When a neutral B interstitial (B_i) in Ni8CO (P4/mmm, #123) (40-site supercell) is calculated with r²SCAN, the net spin moment of the cell is 10.69 μB and the largest spin moment on one atom is 0.817 μB.
Experiment gives Ag (Fm-3m) a mean surface energy of 1.12 J/m² (polycrystal). We ran GGA-PBE on the (111) surface of Ag (elemental silver) (7.2 Å thick layer) and found that its surface energy is 0.77 J/m².
When Pb3CdSn2Se6 (Cmmm, #65) is calculated with GGA-PBEsol, the calculated band gap is 0.00 eV.
We ran r²SCAN on the (100) surface of V3B2 (P4/mbm, #127) (5.7 Å thick layer) and found that its work function is 4.07 eV.
We ran MACE-MPA-0 (machine-learned potential) on Al incorporated on the Ga sublattice (Al_Ga) in Ag3Ga (Pm-3m, #221) (1 of 8 replaced) and found that its substitution energy is -0.13 eV.
When the (010) surface of InAlB2Sb4 (Cm, #8) (4.0 Å thick layer) is calculated with PBE+D3(BJ), the electron affinity is 4.05 eV.
When Si incorporated on the Bi sublattice (Si_Bi) in IrInBi (F-43m, #216) (1 of 8 replaced) is calculated with LDA, the density of states within about 0.4 eV of the Fermi level is 0.480 states/eV per atom.
We ran PET-OMat-S (machine-learned potential) on InB5As6 (Pm, #6) and found that its volume is 16.2 Å³ per atom.
We ran SevenNet-l3i5 (machine-learned potential) on a neutral vacancy on the As sublattice (V_As) in In2NAs (R3m, #160) (52 atoms per supercell, pure elements as reference) and found that its formation energy is 0.12 eV.
When a 2D sheet of ordered GaSe0.5S0.5 (P3m1, #156) (N = 2 layers) is calculated with r2SCAN+D3(BJ), the mean distance to the nearest neighbour is 2.393 Å, the height between the outermost atoms is 12.56 Å and the mean spacing of the layers is 7.899 Å.
Measurements on NaBr (Fm-3m) find a Poisson's ratio of 0.26 (cubic, 293 K, polycrystal average from single-crystal data), a longitudinal speed of sound of 3.33 km/s (298 K), a transverse speed of sound of 1.928 km/s (rock salt, 298 K, Hill average of single-crystal elastic constants, ultrasonic pulse) and a Debye temperature of 224 K (NaCl structure, from elastic constants, near 0 K). When NaCl-type sodium bromide is calculated with r²SCAN, the Poisson's ratio (Hill average) is 0.248, the longitudinal speed of sound in a polycrystal is 3.548 km/s, the transverse speed of sound in a polycrystal is 2.054 km/s and the elastic Debye temperature is 228.0 K.
When the (010) surface of Zn2SSe (Pmc21) (6.7 Å film) is calculated with PBE+D3(BJ) (remark: doubtful: it includes the strain energy of another functional's geometry), the surface energy is 0.52 J/m².
When the (100) surface of HfTiGa2As2 (C2, #5) (6.7 Å thick layer) is calculated with GGA-PBEsol, the work function is 4.32 eV.
When a neutral vacancy on the Ga sublattice (V_Ga) in In2GaAlO6 (R3, #146) (40-site supercell) is calculated with GGA-PBE, the net spin moment of the cell is 2.999 μB and the largest spin moment on one atom is 0.410 μB.
When the (110) surface of BSb (boron antimonide) (F-43m, #216) (3.7 Å thick layer) is calculated with r²SCAN, the surface energy is 1.00 J/m².
We ran GGA-PBE on Bi substituting for Ta (6-fold site) in Ta3CN2 (Cm) (1 in 18) and found that its density of states within about 0.4 eV of the Fermi level is 0.271 states/eV per atom.